Simulation summary

ωB97X-D3(BJ) run on gas-phase abstraction pathway from SiH2I2 + SiH3 to SiH2I + SiH3I finished: distance between the Si and I atoms of the reacting bond in the first reactant = 2.41 angstrom, Mayer's bond order for the reacting silicon-iodine bond in the first-listed reactant = 1.18, Hirshfeld partial charge on the Si atom of the first reactant = 0.24 e